NaCuScCl6 (space group C2) | r2SCAN+U | magnetic moment 0.0 μ_B/atom
MnRh12Pt3 (space group P4/mmm) | r2SCAN | magnetic moment 0.1 μ_B/atom
ScRuGa (space group Imma) | r2SCAN | magnetic moment 0.0 μ_B/atom
Sr13Y6F43 (space group R3) | r2SCAN | magnetic moment 0.0 μ_B/atom
K2CeCuF8 (space group P-1) | r2SCAN | magnetic moment 0.1 μ_B/atom
TiVCr (space group Imma) | r2SCAN | magnetic moment 0.0 μ_B/atom
NiIr5 (space group Pmmn) | r2SCAN | magnetic moment 0.0 μ_B/atom
KLiMn2F6 (space group R3) | r2SCAN+U | magnetic moment 0.0 μ_B/atom
Li2Pb3PuS6 (space group C2/m) | r2SCAN | magnetic moment 0.0 μ_B/atom
Rb2K4Co2O5 (space group P4_2/mnm) | r2SCAN+U | magnetic moment 0.0 μ_B/atom
GdRh5 (space group P6/mmm) | r2SCAN | magnetic moment 1.1 μ_B/atom
Na2V3O5(PO4)2 (space group Pccn) | r2SCAN+U | magnetic moment 0.1 μ_B/atom
ThSc4Mg3 (space group P4/mmm) | r2SCAN | magnetic moment 0.0 μ_B/atom
Ti5Nb2O14 (space group Cmmm) | r2SCAN+U | magnetic moment 0.0 μ_B/atom
CsMn2GeI8 (space group C2/m) | r2SCAN+U+rVV10 | magnetic moment 0.8 μ_B/atom
Sc11Ir4In9 (space group Cmmm) | r2SCAN | magnetic moment 0.0 μ_B/atom
Cs3Cd2MnF9 (space group P-3m1) | r2SCAN+U | magnetic moment 0.0 μ_B/atom
K2Pa2Se5 (space group Cmce) | r2SCAN+rVV10 | magnetic moment 0.2 μ_B/atom
MnFe6Si (space group Cmmm) | r2SCAN | magnetic moment 1.2 μ_B/atom
K2YPuS4 (space group P2/m) | r2SCAN+rVV10 | magnetic moment 0.6 μ_B/atom
YSc (space group Pnma) | r2SCAN | magnetic moment 0.7 μ_B/atom
NbV5Ga6 (space group P2/m) | r2SCAN | magnetic moment 0.0 μ_B/atom
Zr2MnZn3 (space group R-3m) | r2SCAN | magnetic moment 0.0 μ_B/atom
CrTe2I (space group C2/m) | r2SCAN+rVV10 | magnetic moment 0.0 μ_B/atom
CuMg4O5 (space group I4/mmm) | r2SCAN | magnetic moment 0.1 μ_B/atom
Zn3Cr4PaO12 (space group Im-3) | r2SCAN+U | magnetic moment 0.0 μ_B/atom
Hf3TiZn12 (space group P4/mmm) | r2SCAN | magnetic moment 0.0 μ_B/atom
Sc3PtN (space group Pm-3m) | r2SCAN | magnetic moment 0.3 μ_B/atom
Pu2Br4F (space group R-3m) | r2SCAN+U | magnetic moment 1.6 μ_B/atom
YMnB4 (space group Pbam) | r2SCAN | magnetic moment 0.0 μ_B/atom
CoPd4Pt3 (space group C2/m) | r2SCAN | magnetic moment 0.6 μ_B/atom
Y6In2N (space group Fm-3m) | r2SCAN | magnetic moment 0.1 μ_B/atom